r2SCAN+rVV10 run on Sr3Ca3TiS8 (space group R-3m, #166) finished: dNN(Ti–S) = 2.51 Å, dNN(Ca–S) = 2.82 Å, dNN(Sr–S) = 2.93 Å
DFT (r2SCAN) run on Hf2RhCu (space group P4/mmm, #123) finished: dNN(Hf–Cu) = 2.80 Å, dNN(Hf–Rh) = 2.81 Å
r2SCAN+rVV10 run on PbCl4 (space group C2/c, #15) finished: dNN(Pb–Cl) = 2.40 Å
DFT (r2SCAN) run on NiPd5S (space group P4/mmm, #123) finished: dNN(Pd–S) = 2.45 Å, dNN(Ni–Pd) = 2.74 Å, first-neighbor distance r(Pd–Pd) = 2.74 Å
DFT (r2SCAN) run on Fe2Ni21B6 (space group Fm-3m, #225) finished: dNN(Ni–B) = 2.05 Å, first-neighbor distance r(Ni–Ni) = 2.36 Å, dNN(Fe–Ni) = 2.37 Å
r2SCAN+rVV10 run on Cs2Li2PaSe4 (space group C2/m) finished: dNN(Li–Se) = 2.54 Å, dNN(Pa–Se) = 2.86 Å, dNN(Cs–Se) = 3.63 Å
DFT (r2SCAN) run on MoPt12Ga3 (space group P4/mmm, #123) finished: dNN(Pt–Ga) = 2.68 Å, dNN(Mo–Pt) = 2.75 Å, first-neighbor distance r(Pt–Pt) = 2.75 Å
DFT (r2SCAN) run on KLi6PtO6 (space group R-3m, #166) finished: dNN(Li–O) = 1.92 Å, dNN(Pt–O) = 2.02 Å, dNN(K–Li) = 2.95 Å
DFT (r2SCAN) run on Na2Ga2SeS2 (space group C2/m) finished: dNN(Ga–S) = 2.33 Å, dNN(Ga–Se) = 2.47 Å, dNN(Na–S) = 2.86 Å, dNN(Na–Se) = 2.94 Å
r2SCAN+U run on CaCrO3 (space group C2/c, #15) finished: dNN(Cr–O) = 1.88 Å, dNN(Ca–O) = 2.34 Å
DFT (r2SCAN) run on LiNbO3 (space group C2/c) finished: dNN(Nb–O) = 1.88 Å, dNN(Li–O) = 1.98 Å
DFT (r2SCAN) run on RuCuZnGa (space group F-43m, #216) finished: dNN(Cu–Zn) = 2.57 Å, dNN(Ru–Ga) = 2.57 Å, dNN(Ru–Zn) = 2.57 Å
DFT (r2SCAN) run on Er2Ni2Ga (space group Immm) finished: first-neighbor distance r(Ni–Ni) = 2.45 Å, dNN(Ni–Ga) = 2.51 Å, dNN(Er–Ni) = 2.79 Å
r2SCAN+rVV10 run on RbAgHfTeSeS (space group P21/m) finished: dNN(Hf–S) = 2.57 Å, dNN(Ag–Se) = 2.62 Å, dNN(Ag–Te) = 2.83 Å, dNN(Rb–S) = 3.34 Å
DFT (r2SCAN) run on Ca4Pt (space group I4_1/amd, #141) finished: dNN(Ca–Pt) = 2.84 Å
DFT (r2SCAN) run on AuRu(PO4)2 (space group P-1, #2) finished: dNN(P–O) = 1.51 Å, dNN(Ru–O) = 1.93 Å, dNN(Au–O) = 2.04 Å
DFT (r2SCAN) run on SrAl8 (space group I4/mmm, #139) finished: first-neighbor distance r(Al–Al) = 2.66 Å, dNN(Sr–Al) = 3.15 Å
DFT (r2SCAN) run on Mg2Pt3Zn4 (space group C2/m, #12) finished: first-neighbor distance r(Zn–Zn) = 2.59 Å, dNN(Pt–Zn) = 2.63 Å, dNN(Mg–Pt) = 2.65 Å
r2SCAN+rVV10 run on Cs3Pu2ZrSe6 (space group C2/m, #12) finished: dNN(Zr–Se) = 2.75 Å, dNN(Pu–Se) = 2.94 Å, dNN(Cs–Se) = 3.51 Å
r2SCAN+rVV10 run on K3Ag3Bi2 (space group R-3m) finished: dNN(Ag–Bi) = 2.80 Å, dNN(K–Bi) = 3.54 Å
r2SCAN+rVV10 run on Ba2ScInTe5 (space group Cmc2_1, #36) finished: dNN(In–Te) = 2.72 Å, dNN(Sc–Te) = 2.84 Å, dNN(Ba–Te) = 3.46 Å
r2SCAN+rVV10 run on Cs3Sn2I4Cl3 (space group Imm2) finished: dNN(Sn–Cl) = 2.78 Å, dNN(Sn–I) = 3.06 Å, dNN(Cs–Cl) = 3.58 Å, dNN(Cs–I) = 3.79 Å
DFT (r2SCAN) run on ScNi4Ga2Al (space group R-3m, #166) finished: dNN(Ni–Al) = 2.41 Å, dNN(Ni–Ga) = 2.49 Å, dNN(Sc–Ni) = 2.59 Å
r2SCAN+rVV10 run on Pd3RhSe8 (space group R-3m) finished: dNN(Rh–Se) = 2.48 Å, dNN(Pd–Se) = 2.50 Å